Computed values

HISS run on CdHOBr (P63mc), +3% biaxial strain in the (0001) plane finished: calculated Eg^dir = 3.539 eV
rev-vdW-DF2 run on trigonal ordered In0.5Al1.5NAs (No. 156), 10 GPa finished: volume per atom = 16.3 Å^3/atom
PBEsol run on MgBeSe2 (P-4m2) finished: direction-averaged lattice contribution to the thermal conductivity at 300 K = 21.47 W/m·K, basal-plane (⊥ c) lattice thermal conductivity at T = 300 K = 24.31 W/m·K, average lattice thermal conductivity of the isotopically pure crystal at 300 K = 23.61 W/m·K
HSE06 run on Ta2PtAl3 (P3m1) finished: min. optical phonon freq. at Γ (imag. as negative) = -64.99 1/cm
PET-MAD-S 1.6 (machine-learned potential) run on rhombohedral BaSiF6 (No. 166), uniaxial strain ε = +1% along [0001] finished: strain energy = 0.455 meV atom⁻¹, uniaxial normal stress (compression negative) = 1.139 GPa
CAM-B3LYP run on monoclinic ordered Al0.25Ga0.75P0.5Sb0.5 (No. 5), (100) biaxial strain, ε = -3% finished: calculated Eg^dir = 4.455 eV
PBEsol run on triclinic La2Au2S5O (No. 1) finished: ΔEf = -1.23 eV per atom
HSE06 run on rhombohedral VRuCoSi3 (No. 160) finished: density of states within about 0.2 eV of the Fermi energy = 0.382 states/eV per atom
r²SCAN+rVV10 run on trigonal MnSeTe (No. 156) finished: min. optical phonon freq. at Γ (imag. as negative) = 106.7 1/cm
r²SCAN run on monoclinic ordered AuIn0.5Al0.5SSe (No. 5), biaxially strained by -3% in the (010) plane, cell otherwise fixed finished: strain energy = 15.48 meV atom⁻¹, average in-plane stress (σxx + σyy)/2 (tensile > 0) = -3.514 GPa
r²SCAN+D3(BJ) run on Ca2AgAlS4 (I-42m) finished: volume per atom = 25.5 Å^3/atom
HSE06 run on monoclinic Ba3ZnCdSb4 (No. 8) finished: formation energy referenced to the C2/m phases of Ba3Zn2Sb4 and Ba3Cd2Sb4 = 5.377 meV atom⁻¹
PET-OMat-S (machine-learned potential) run on LiBaN (P42/mmc) (remark: without LO-TO splitting) finished: maximum zone-center phonon frequency (no LO-TO splitting) = 493 1/cm
non-SCC DFTB (tight binding) run on monoclinic SiO2 (No. 14), (001) biaxial strain, ε = -1.6% finished: strain energy = 0.551 meV atom⁻¹, average in-plane stress (σxx + σyy)/2 (tensile > 0) = -0.550 GPa
r²SCAN+D3(BJ) run on Tl2O2ClI (Pmm2), +1.2% biaxial strain in the (001) plane finished: min. optical phonon freq. at Γ (imag. as negative) = 26.99 1/cm
r²SCAN run on monoclinic Ga3AlPN3 (No. 6), +1.6% strain along [100], no Poisson relaxation (remark: without LO-TO splitting) finished: maximum zone-center phonon frequency (no LO-TO splitting) = 622 1/cm